First-principles data

With DFT-r2SCAN, we obtain for Nd2Fe3CoSi4 (P4/nmm, No. 129) (remark: 4f moments left out; the magnetic order is undecided) a largest atomic moment of 2.67 μB, a magnetisation of 0.56 T, a size of the spin polarisation at Fermi level of 12 % and a lead of parallel spins over the best other order of 1 meV per magnetic atom. Calculations on Li8Mn3Si4O15 (P21) with r²SCAN+U yield a largest atomic moment of 4.08 μB, a magnetisation of 0.00 T and a lead of parallel spins over the best other order of -6 meV per magnetic atom.